Relaxed structures from a DFT study of CH2OH adsorbed on Mo(110) precovered with 2.3 acac per nm²

They can include metastable forms and reference structures, such as a clean host or a free molecule. Learned potentials proposed many of the starting structures, and made any amorphous part.

A slab (C21H31Mo100O9), relaxed in rev-vdW-DF2 with the first 50 atoms held:
161
Lattice="13.6343 0 0 -4.5448 12.8545 0 0 0 25" pbc="T T F"
Mo 0 0 6
Mo 2.727 0 6
Mo 5.454 0 6
Mo 8.181 0 6
Mo 10.907 0 6
Mo -0.909 2.571 6
Mo 1.818 2.571 6
Mo 4.545 2.571 6
Mo 7.272 2.571 6
Mo 9.998 2.571 6
Mo -1.818 5.142 6
Mo 0.909 5.142 6
Mo 3.636 5.142 6
Mo 6.363 5.142 6
Mo 9.089 5.142 6
Mo -2.727 7.713 6
Mo 0 7.713 6
Mo 2.727 7.713 6
Mo 5.454 7.713 6
Mo 8.181 7.713 6
Mo -3.636 10.284 6
Mo -0.909 10.284 6
Mo 1.818 10.284 6
Mo 4.545 10.284 6
Mo 7.272 10.284 6
Mo 0.909 1.286 8.226
Mo 3.636 1.286 8.226
Mo 6.363 1.286 8.226
Mo 9.089 1.286 8.226
Mo 11.816 1.286 8.226
Mo 0 3.856 8.226
Mo 2.727 3.856 8.226
Mo 5.454 3.856 8.226
Mo 8.181 3.856 8.226
Mo 10.907 3.856 8.226
Mo -0.909 6.427 8.226
Mo 1.818 6.427 8.226
Mo 4.545 6.427 8.226
Mo 7.272 6.427 8.226
Mo 9.999 6.427 8.226
Mo -1.818 8.998 8.226
Mo 0.909 8.998 8.226
Mo 3.636 8.998 8.226
Mo 6.363 8.998 8.226
Mo 9.089 8.998 8.226
Mo -2.727 11.569 8.226
Mo 0 11.569 8.226
Mo 2.727 11.569 8.226
Mo 5.454 11.569 8.226
Mo 8.181 11.569 8.226
Mo 0.038 0.02 10.428
Mo 7.283 2.593 10.415
Mo 0.881 5.144 10.408
Mo -1.819 5.161 10.436
Mo 6.358 5.17 10.446
Mo 5.449 7.721 10.437
Mo -0.923 10.27 10.445
Mo 1.836 10.325 10.424
Mo -1.81 12.85 10.419
Mo 5.457 0.003 10.48
Mo 8.188 0.033 10.479
Mo 1.835 2.579 10.453
Mo 4.574 2.563 10.47
Mo 10.01 2.555 10.5
Mo 12.705 2.557 10.482
Mo 3.643 5.147 10.459
Mo 9.103 5.14 10.451
Mo 0.007 7.696 10.477
Mo 2.719 7.709 10.484
Mo 8.168 7.691 10.452
Mo 10.894 7.714 10.463
Mo 4.531 10.317 10.46
Mo 7.266 10.287 10.471
Mo 9.988 10.277 10.467
Mo 6.358 12.839 10.479
Mo 2.69 3.856 12.531
Mo 0.894 1.229 12.643
Mo -0.022 3.801 12.6
Mo 5.422 3.809 12.625
Mo 8.156 3.909 12.562
Mo 10.005 6.355 12.639
Mo 7.183 6.451 12.641
Mo 3.545 8.913 12.617
Mo -1.827 8.968 12.586
Mo 0.877 9.025 12.616
Mo 6.386 8.983 12.582
Mo -2.749 11.541 12.629
Mo -0.011 11.548 12.607
Mo 8.155 11.567 12.628
Mo 3.568 1.172 12.651
Mo 11.893 1.232 12.658
Mo 6.436 1.343 12.699
Mo 9.134 1.381 12.662
Mo 1.778 6.244 12.668
Mo 4.485 6.406 12.677
Mo -0.943 6.497 12.661
Mo 9.03 8.931 12.673
Mo 5.355 11.475 12.693
Mo 2.725 11.568 12.658
Mo 10.952 3.927 12.754
O 3.977 2.929 14.03
O 10.636 2.016 14.132
O -3.086 9.915 14.085
C 8.463 5.544 14.315
O 3.216 6.323 14.336
O 0.495 6.717 14.293
O 5.943 10.273 14.337
O 1.38 11.58 14.32
O -0.313 1.375 14.363
C 5.152 0.971 14.457
C 5.255 2.446 14.525
C 8.312 10.38 14.471
C 9.665 10.959 14.548
C 6.278 0.05 14.635
C -0.061 2.732 14.627
C 3.388 7.696 14.605
C 0.746 8.066 14.621
C 2.153 8.531 14.583
C 7.043 11.093 14.636
H 4.125 0.554 14.716
C -1.237 3.623 14.659
H 8.344 4.495 14.694
H 9.445 5.899 14.74
H 8.268 9.266 14.715
C 10.978 3.227 14.797
O 7.364 6.299 14.95
H 7.701 7.212 15.104
H -1.044 4.542 15.227
H 2.27 9.452 15.167
H 1.876 2.353 15.514
H -1.192 8.365 15.527
H 5.631 4.283 15.608
H -2.363 11.882 15.649
C 0.966 2.935 15.721
H 5.216 7.33 15.688
C -0.132 8.574 15.74
H 3.449 12.194 15.707
H 5.819 12.535 15.662
C 7.211 0.104 15.822
C 5.669 3.195 15.773
H 1.249 3.996 15.793
C 4.298 7.924 15.794
C -3.43 11.646 15.781
C 6.779 12.017 15.799
H 7.707 1.079 15.908
H 4.577 8.983 15.878
H -0.008 9.659 15.868
H 7.559 12.783 15.884
H 9.193 3.181 16.004
H -3.962 12.59 15.957
H 6.695 2.931 16.058
C 10.266 3.409 16.103
H 10.377 4.437 16.474
H 4.995 2.943 16.613
H 0.554 2.611 16.696
H 3.784 7.609 16.721
H 0.137 8.071 16.689
H -3.541 10.992 16.666
H 6.734 11.438 16.741
H 2.113 12.756 16.759
H 10.687 2.724 16.863

A slab (C21H31Mo100O9), relaxed in rev-vdW-DF2 with the first 50 atoms held:
161
Lattice="13.6343 0 0 -4.5448 12.8545 0 0 0 25" pbc="T T F"
Mo 0 0 6
Mo 2.727 0 6
Mo 5.454 0 6
Mo 8.181 0 6
Mo 10.907 0 6
Mo -0.909 2.571 6
Mo 1.818 2.571 6
Mo 4.545 2.571 6
Mo 7.272 2.571 6
Mo 9.998 2.571 6
Mo -1.818 5.142 6
Mo 0.909 5.142 6
Mo 3.636 5.142 6
Mo 6.363 5.142 6
Mo 9.089 5.142 6
Mo -2.727 7.713 6
Mo 0 7.713 6
Mo 2.727 7.713 6
Mo 5.454 7.713 6
Mo 8.181 7.713 6
Mo -3.636 10.284 6
Mo -0.909 10.284 6
Mo 1.818 10.284 6
Mo 4.545 10.284 6
Mo 7.272 10.284 6
Mo 0.909 1.286 8.226
Mo 3.636 1.286 8.226
Mo 6.363 1.286 8.226
Mo 9.089 1.286 8.226
Mo 11.816 1.286 8.226
Mo 0 3.856 8.226
Mo 2.727 3.856 8.226
Mo 5.454 3.856 8.226
Mo 8.181 3.856 8.226
Mo 10.907 3.856 8.226
Mo -0.909 6.427 8.226
Mo 1.818 6.427 8.226
Mo 4.545 6.427 8.226
Mo 7.272 6.427 8.226
Mo 9.999 6.427 8.226
Mo -1.818 8.998 8.226
Mo 0.909 8.998 8.226
Mo 3.636 8.998 8.226
Mo 6.363 8.998 8.226
Mo 9.089 8.998 8.226
Mo -2.727 11.569 8.226
Mo 0 11.569 8.226
Mo 2.727 11.569 8.226
Mo 5.454 11.569 8.226
Mo 8.181 11.569 8.226
Mo 10.918 0.017 10.404
Mo 1.816 2.556 10.446
Mo 10.014 2.58 10.443
Mo 6.366 5.147 10.405
Mo 10.901 7.72 10.408
Mo -3.617 10.285 10.445
Mo 1.819 10.29 10.403
Mo 4.564 10.272 10.449
Mo 9.089 12.842 10.444
Mo 5.463 0.016 10.455
Mo 8.194 0.014 10.472
Mo 4.557 2.55 10.501
Mo -0.905 2.579 10.467
Mo 7.266 2.572 10.481
Mo -1.817 5.149 10.45
Mo 0.923 5.128 10.475
Mo 3.646 5.139 10.484
Mo 9.097 5.138 10.476
Mo 0.007 7.7 10.477
Mo 2.721 7.702 10.45
Mo 5.471 7.719 10.46
Mo 8.182 7.725 10.492
Mo -0.89 10.28 10.467
Mo 7.275 10.289 10.478
Mo -1.815 12.838 10.456
Mo 2.707 11.467 12.528
Mo 0.911 1.206 12.638
Mo 9.122 1.203 12.595
Mo 3.588 1.267 12.616
Mo 11.865 1.281 12.59
Mo -0.042 3.8 12.601
Mo 8.195 3.88 12.585
Mo 4.526 6.309 12.601
Mo -0.91 6.403 12.591
Mo 7.268 6.359 12.624
Mo -1.843 8.913 12.612
Mo 3.632 8.991 12.562
Mo -0.018 11.46 12.601
Mo 8.225 11.524 12.571
Mo -2.811 11.57 12.604
Mo 2.726 3.762 12.664
Mo 5.547 3.826 12.714
Mo 10.858 3.808 12.667
Mo 1.751 6.428 12.737
Mo 10.064 6.443 12.705
Mo 9.051 8.936 12.663
Mo 0.95 8.962 12.699
Mo 6.235 8.977 12.737
Mo 5.474 11.572 12.687
Mo 6.33 1.159 12.78
O -1.453 10.633 14.027
O 3.195 5.505 14.1
O 7.698 8.04 14.095
O 7.959 0.799 14.289
O 9.547 3.807 14.335
O 4.912 1.224 14.365
O 0.364 6.382 14.369
O 4.811 9.043 14.367
C -0.27 1.764 14.472
C 4.279 3.505 14.476
C 8.836 6.063 14.495
C -0.327 8.658 14.473
C -0.19 10.129 14.536
C 4.21 11.378 14.477
C 4.445 4.965 14.566
C 8.965 7.53 14.574
H 3.131 11.06 14.636
C 4.49 12.817 14.621
H 12.292 1.518 14.726
C 5.335 2.52 14.703
H 3.218 3.126 14.689
C 9.949 5.119 14.65
H 7.815 5.659 14.749
C 0.769 7.695 14.672
H -1.357 8.268 14.723
C 5.236 10.341 14.694
O -0.186 3.233 14.802
H 0.723 3.408 15.128
H 0.312 1.214 15.236
H 4.969 6.791 15.601
H 0.259 11.969 15.591
H 9.857 1.645 15.67
H 11.661 4.386 15.73
H 9.432 9.351 15.651
C 9.799 0.554 15.79
C 10.884 5.154 15.836
C 4.961 5.704 15.779
C 9.431 8.261 15.814
C 0.251 10.883 15.77
H 10.817 0.155 15.86
H 11.394 6.122 15.924
H 2.396 6.943 15.853
C 1.666 7.76 15.887
H 2.222 8.705 15.93
H 6.709 9.373 15.898
C 6.148 10.316 15.903
H 6.875 11.136 15.905
H 6.871 1.709 15.971
C 6.177 2.556 15.958
H 6.776 3.474 16.018
H 5.987 5.394 16.015
H 10.452 7.962 16.079
H 1.265 10.58 16.062
H -0.432 10.666 16.612
H 9.275 0.331 16.738
H 4.328 5.491 16.661
H 8.77 8.029 16.67
H 5.524 2.502 16.848
H 10.32 4.963 16.769
H 1.065 7.659 16.81
H 5.558 10.367 16.837

A slab (C21H31Mo100O9), relaxed in rev-vdW-DF2 with the first 50 atoms held:
161
Lattice="13.6343 0 0 -4.5448 12.8545 0 0 0 25" pbc="T T F"
Mo 0 0 6
Mo 2.727 0 6
Mo 5.454 0 6
Mo 8.181 0 6
Mo 10.907 0 6
Mo -0.909 2.571 6
Mo 1.818 2.571 6
Mo 4.545 2.571 6
Mo 7.272 2.571 6
Mo 9.998 2.571 6
Mo -1.818 5.142 6
Mo 0.909 5.142 6
Mo 3.636 5.142 6
Mo 6.363 5.142 6
Mo 9.089 5.142 6
Mo -2.727 7.713 6
Mo 0 7.713 6
Mo 2.727 7.713 6
Mo 5.454 7.713 6
Mo 8.181 7.713 6
Mo -3.636 10.284 6
Mo -0.909 10.284 6
Mo 1.818 10.284 6
Mo 4.545 10.284 6
Mo 7.272 10.284 6
Mo 0.909 1.286 8.226
Mo 3.636 1.286 8.226
Mo 6.363 1.286 8.226
Mo 9.089 1.286 8.226
Mo 11.816 1.286 8.226
Mo 0 3.856 8.226
Mo 2.727 3.856 8.226
Mo 5.454 3.856 8.226
Mo 8.181 3.856 8.226
Mo 10.907 3.856 8.226
Mo -0.909 6.427 8.226
Mo 1.818 6.427 8.226
Mo 4.545 6.427 8.226
Mo 7.272 6.427 8.226
Mo 9.999 6.427 8.226
Mo -1.818 8.998 8.226
Mo 0.909 8.998 8.226
Mo 3.636 8.998 8.226
Mo 6.363 8.998 8.226
Mo 9.089 8.998 8.226
Mo -2.727 11.569 8.226
Mo 0 11.569 8.226
Mo 2.727 11.569 8.226
Mo 5.454 11.569 8.226
Mo 8.181 11.569 8.226
Mo 2.736 0.004 10.447
Mo 10.935 0.004 10.427
Mo 1.831 2.568 10.414
Mo 7.268 2.558 10.447
Mo 10.025 2.582 10.432
Mo -1.792 5.143 10.446
Mo 9.09 5.13 10.424
Mo 0.943 5.16 10.429
Mo 6.385 5.153 10.418
Mo 5.467 7.72 10.449
Mo 10.876 7.696 10.406
Mo 5.465 0.009 10.455
Mo -0.894 2.559 10.474
Mo 4.525 2.577 10.472
Mo 3.643 5.137 10.503
Mo -0.019 7.714 10.473
Mo 2.72 7.711 10.476
Mo 8.163 7.704 10.452
Mo -0.902 10.272 10.469
Mo 1.8 10.261 10.456
Mo 4.553 10.274 10.476
Mo 7.285 10.285 10.483
Mo 9.991 10.269 10.472
Mo 3.659 12.841 10.464
Mo 9.079 12.847 10.5
Mo 9.096 1.242 12.607
Mo 0.992 1.305 12.626
Mo 6.355 1.314 12.585
Mo -0.016 3.816 12.61
Mo 5.547 3.843 12.643
Mo 10.887 3.793 12.604
Mo 8.229 3.857 12.585
Mo 4.542 6.33 12.646
Mo -0.919 6.389 12.581
Mo 1.733 6.402 12.635
Mo 7.284 6.423 12.621
Mo 10.033 6.353 12.557
Mo 6.331 8.934 12.645
Mo 3.605 9.009 12.612
Mo 9.089 9.024 12.65
Mo 2.746 11.522 12.618
Mo -2.63 11.605 12.57
Mo -0.009 11.601 12.63
Mo 3.724 1.315 12.673
Mo 11.77 1.257 12.677
Mo 2.636 3.834 12.673
Mo -1.873 8.921 12.684
Mo 0.953 9.047 12.689
Mo 5.542 11.568 12.659
Mo 8.319 11.64 12.776
O 7.671 0.378 14.048
O 12.668 0.304 14.344
O 11.497 2.743 14.296
O 3.492 2.754 14.302
O 2.384 5.269 14.282
C 8.584 5.556 14.324
O 5.031 9.025 14.313
O 0.334 10.291 14.322
O 9.16 10.295 14.332
C -2.053 10.19 14.471
C 4.297 11.278 14.456
C 4.408 12.749 14.525
C -0.899 3.344 14.623
C 3.651 5.8 14.649
C -3.349 9.507 14.647
C 5.413 10.343 14.631
H -2.02 11.312 14.647
C 0.226 0.962 14.715
C 0.241 2.424 14.68
C 4.7 3.373 14.682
C 4.74 4.823 14.742
H 9.582 5.935 14.692
C -0.773 9.496 14.659
H 3.277 10.863 14.716
H 8.481 4.536 14.776
O 7.504 6.354 14.934
H 7.819 7.288 14.963
H 1.105 2.833 15.216
H 5.6 5.198 15.303
H 5.575 1.538 15.435
H -1.775 5.115 15.486
H 2.838 7.59 15.546
H 9.353 1.734 15.583
C 9.431 0.648 15.743
C 5.452 2.591 15.735
C -1.009 4.363 15.735
H 0.569 8.188 15.688
H 7.118 9.652 15.734
C 3.537 6.777 15.796
C -0.444 8.594 15.828
C 6.324 10.404 15.83
H -3.615 12.078 15.784
C 0.925 0.316 15.887
H 10.489 0.431 15.936
H 6.449 3.019 15.91
H -0.047 4.879 15.874
H -1.127 7.743 15.911
H 10.522 7.697 15.853
C 10.012 8.667 15.883
H 6.816 11.381 15.919
H 1.958 0.681 15.977
H 4.512 7.23 16.021
H 8.931 8.486 15.974
H 8.831 0.37 16.629
H 4.888 2.614 16.687
H -1.291 3.874 16.687
H 3.168 6.254 16.698
H 0.387 0.561 16.822
H -0.463 9.163 16.776
H 10.33 9.197 16.8
H 5.752 10.202 16.755
